DFT results

a-Si₃N₄ slab terminated by NH₂ (4.3 nm⁻²) and NH (4.3 nm⁻²), reaction N-H* + SiMe2Cl2 → N-SiMe2Cl* + HCl (SiMe2Cl2 = dichlorodimethylsilane), 1.16 nm² cell by rev-vdW-DF2//r2SCAN+rVV10 (remark: not checked against measurements; its edge-sharing tetrahedra may be unusually reactive; one patch of a glass that a learned potential made; other bonds change too; the slab has a lower form) -> ΔE_rxn (separated reactants → separated products) -0.20 eV
reaction between adsorbed H₂O and one chlorine adatom yielding surface-bound HCl and OH on the Si-terminated (011) face of IrSi (axes chosen so that b < a < c) by optB88-vdW//rev-vdW-DF2 (remark: not checked against measurements) -> reaction energy with each species adsorbed separately 0.42 eV
CH₂CH(CH₂)O(ads) → CH₂CH(CH)O(ads) + H(ads) on the Ir(111) surface by RPBE//rev-vdW-DF2 (remark: not checked against measurements) -> reaction energy with each species adsorbed separately 0.51 eV
non-crystalline TiO₂, reaction Ti-O + H2O → Ti-OH + H-O of one molecule with one Ti-O bond, at one 2.02 Å bond picked as typical, with the attacked Ti bonded to 6 O, and the leaving O to 3 Ti at angles of 101° and 138° to the bond by r2SCAN+rVV10 (remark: this method missed its lab check on reaction energies; a learned potential made the glass; other bonds change too; the search is unsure in glasses with a metal; the attacked bond doesn't fully break) -> energy of reaction from the separated gas molecule and glass, negative when energetically favored 0.68 eV